{"compound": "AgF4O2Re", "space_group": "P-421m", "method": "HSE06", "calculated layer band gap [eV]": 3.43}